Calculated properties

We ran DFT-PBEsol on Li$_2$AuAl (F-43m) and found that its ρ(300 K) for 8 nm × 8 nm wire is 17.5 μΩ-cm.
When D023-ZrGa3 (I4/mmm) is calculated with DFT-PBEsol, the ρ(300 K) for 8 nm × 8 nm wire is 26.8 μΩ-cm.
When ordered Na$_{0.5}$Li$_{0.5}$Bi (P4/mmm) is calculated with DFT-PBEsol, the ρ(300 K) for 8 nm × 8 nm wire is 15.7 μΩ-cm.
When Nb2ZnC (P63/mmc) is calculated with DFT-PBEsol, the ρ(300 K) for 8 nm × 8 nm wire is 79.0 μΩ-cm.
We ran DFT-PBEsol on LiLaI$_2$ (P-6m2) and found that its ρ(300 K) for 8 nm × 8 nm wire is 61.3 μΩ-cm.
When YAl2C2 (P-3m1) is calculated with DFT-PBEsol, the ρ(300 K) for 8 nm × 8 nm wire is 17.7 μΩ-cm and the ρ$_{ph}$(300 K) × density is 52.5 μΩ cm g/cm³.
When IrCuBe2 (Fm-3m) is calculated with DFT-PBEsol, the ρ(300 K) for 8 nm × 8 nm wire is 16.9 μΩ-cm.
When Nb$_3$Bi$_2$ (I4/mmm) is calculated with DFT-PBEsol, the ρ(300 K) for 8 nm × 8 nm wire is 33.1 μΩ-cm.